1. OH-terminated α-cristobalite SiO₂(101) with 4.9 OH nm⁻² as single silanols, reaction O-H* + B(OiPr)3 → O-B(OiPr)2* + iPrOH (first ligand exchange), simulation box cross-sectional area: 1.63 nm2: HSE06-D3(BJ)//r²SCAN+rVV10 (remark: r2SCAN+rVV10 missed its lab check on barriers) activation barrier (from the adsorbed state) 1.00 eV, transition-state energy (relative to the separated reactants) -0.03 eV, reverse barrier (from the adsorbed products) 1.21 eV, overall barrier (largest rise from any state to a later one, desorption included) 1.00 eV